Computed values

Q: What does r2SCAN give for an isolated sheet of HfSTe (biaxially strained in plane by +1%) (remark: doubtful)?
A: The valence band maximum below the vacuum level is 5.0 eV.

Q: What does HSE06+D3(BJ) give for a sheet of InGaSe2 (+1.6% uniaxial strain in its plane, at right angles to a shortest lattice vector) (remark: doubtful: the step to a band edge, which was taken from another method's bands, may not hold here)?
A: The valence band maximum below the vacuum level is 6.3 eV.

Q: What does PBEsol give for a sheet of HfZrSe2Te2 (+6% uniaxial strain along a shortest lattice vector)?
A: The valence band maximum below the vacuum level is 5.1 eV.

Task: estimate the HSE06 result for an isolated sheet of CrBr₃ (chromic bromide) (biaxially strained in plane by +0.5%).
Answer: valence band maximum below the vacuum level 7.6 eV

Q: What does PBEsol give for an isolated sheet of NaSbSeTe (uniaxial strain εxx = +2.4%, x ∥ shortest lattice vector)?
A: The valence band maximum below the vacuum level is 4.8 eV.

Q: What does r2SCAN+rVV10 give for an isolated sheet of ordered GeS₁.₅Se₀.₅ (remark: doubtful)?
A: The valence band maximum below the vacuum level is 6.2 eV.

Q: What does PBEsol give for an isolated sheet of SnZrS₄?
A: The valence band maximum below the vacuum level is 6.5 eV.

Q: What does MS2 give for a sheet of SnSe?
A: The valence band maximum below the vacuum level is 4.2 eV.

Task: estimate the HSE03 result for a sheet of TiZr2S6 (-1.2% uniaxial strain in its plane, at right angles to a shortest lattice vector).
Answer: valence band maximum below the vacuum level 6.5 eV

Task: estimate the PW91 result for an isolated sheet of ordered W₀.₅Mo₀.₅SSe (remark: doubtful).
Answer: valence band maximum below the vacuum level 5.4 eV

Task: estimate the LDA result for an isolated sheet of ScSbSe₂Te (biaxially strained in plane by +1%) (remark: doubtful).
Answer: valence band maximum below the vacuum level 4.9 eV

Task: estimate the PBE result for an isolated sheet of Sn₃S₄Se₂ (remark: doubtful).
Answer: valence band maximum below the vacuum level 6.1 eV

Task: estimate the r2SCAN result for an isolated sheet of HfSnS₂Se₂ (uniaxial strain εxx = +0.5%, x ∥ shortest lattice vector) (remark: doubtful).
Answer: valence band maximum below the vacuum level 6.3 eV

Q: What does BLYP give for an isolated sheet of Hf₂PtS₅Se (remark: doubtful)?
A: The valence band maximum below the vacuum level is 5.7 eV.

Task: estimate the PBEsol result for an isolated sheet of Sb₂SeTe₂ (+1.5% uniaxial strain along the shortest lattice vector, other dimensions fixed) (remark: doubtful).
Answer: valence band maximum below the vacuum level 5.0 eV

Q: What does PBEsol give for a sheet of GaS (+1.6% uniaxial strain along a shortest lattice vector)?
A: The valence band maximum below the vacuum level is 6.2 eV.